* cubic NiAl [Pm-3m], step edge parallel to [1-11] between (110) terraces, unreconstructed, monatomic step, from vicinal (6 5 -1), terrace width 12.9 Å: PBEsol (remark: the same calculation in r2SCAN+rVV10 missed its lab check) step energy per repeat unit along the edge 686 meV, E_step per unit length 138.3 meV/Å
* NiSi2, close-packed B-type step (triangular microfacet) on the (111) surface, CaF2 structure, single-trilayer step on unreconstructed (553) vicinal, complete Si/Ni/Si terraces of width 14.3 Å, minimum-energy PBEsol edge termination at the center of the chemical potential window, 6-coordinate Ni as its least coordinated site, stoichiometry preserved: PBEsol (remark: the same calculation in r2SCAN+rVV10 missed its lab check; not converged with the slab's thickness or the k-mesh) step energy per repeat unit along the edge 376 meV, E_step per unit length 98.7 meV/Å
* Ru [P63/mmc], step along [-12-10] (that of faces tilted towards (0001)) on the (10-11) surface, unreconstructed, terrace ending in a close pair of planes, one layer high, from the vicinal (30-34) surface with terraces 15.6 Å wide, lowest-energy edge termination in PBEsol, whose least coordinated atom is Ru with 7 neighbours: r2SCAN+rVV10 on rescaled PBEsol geometries (remark: this method missed its lab check; depends on the convention for the terraces' area, here their perpendicular projection) step energy per repeat unit along the edge 387 meV, E_step per unit length 143.5 meV/Å